First-principles data

Compound & Space group & System & Method & Remark & Defect formation energy [eV] \\
\hline
CoNiSi$_4$ & R-3m, No. 166 & neutral Co-on-Si antisite defect (10-fold site), 24 atoms per supercell, pure elements as reference & DFT-LDA & - & 1.29 \\
LiNbO3-type MgSiO$_3$ & - & neutral vacancy on the Si sublattice, 40 atoms per supercell, pure elements as reference & r2SCAN meta-GGA & - & 13.86 \\
Ti$_4$CN$_3$ & P4/mmm, No. 123 & neutral vacancy on the Ti sublattice (next to 4 C and 2 N), 32 atoms per supercell, pure elements as reference & SevenNet-0 (machine-learned potential) & - & 5.47 \\
calcite-type FeBO$_3$ & - & neutral vacancy on the B sublattice, 40 atoms per supercell, pure elements as reference & DFT (PBEsol) & doubtful & 6.26 \\
fcc In & - & neutral interstitial O, 27 atoms per supercell, pure elements as reference & SevenNet-0 (machine-learned potential) & - & -1.98 \\
ordered MoS$_{1.5}$Se$_{0.5}$ & P-3m1, No. 164 & neutral Se-on-S antisite defect (site 2 of 3), 36 atoms per supercell, pure elements as reference & PET-OMat-S+D3(BJ) (machine-learned potential) & - & 0.47 \\
ε-HfH2 & I4/mmm & neutral N interstitial, 24-atom cell, H-rich & r2SCAN meta-GGA & doubtful & -0.02 \\
TiNiCd & P-62m & neutral Ni vacancy (next to 3 Cd, 2 Ni and 6 Ti), 27-atom cell, from the pure elements & DFT-LDA & doubtful: it includes the strain energy of another functional's geometry & 1.97 \\
CSi$_5$ & P-6m2, No. 187 & neutral Si-on-C antisite defect, 36-atom cell, C-rich growth conditions & LAK & doubtful: it includes the strain energy of another functional's geometry & -1.94 \\
ordered W$_{0.5}$Mo$_{0.5}$Ge$_{0.5}$Si$_{1.5}$ & P4mm, No. 99 & neutral Ge-on-Mo antisite defect, 24 atoms per supercell, pure elements as reference & DFT (PBEsol) & - & 5.26 \\
Zr$_6$AlSn & Pm-3, No. 200 & neutral Zr-on-Sn antisite defect, 32 atoms per supercell, pure elements as reference & r2SCAN meta-GGA & doubtful & 1.62 \\
Ta3NbS8 & C2/m & neutral Ta vacancy (site 2 of 2), 24-atom cell, from the pure elements & PET-MAD-S 1.6 (machine-learned potential) & doubtful: it includes the strain energy of another functional's geometry & 5.03 \\